Computed values

K3BaNb4O12 in Im-3m by r²SCAN+rVV10 -> density ρ 5.25 g/cm3, energy relative to competing phases 0 meV/atom, cohesion energy 6.26 eV atom⁻¹, density of states at the Fermi energy 0.15 per eV per atom
InNbS2 in P-6m2 by r2SCAN -> density ρ 5.41 g/cm3, energy relative to competing phases -17 meV/atom, cohesion energy 4.73 eV atom⁻¹, density of states at the Fermi energy 0.38 per eV per atom